| compound | symmetry | functional | formation energy per atom [eV per atom] |
|---|---|---|---|
| trigonal Mg2CdO3 | P-3m1, No. 164 | DFT-r2SCAN | -2.36 |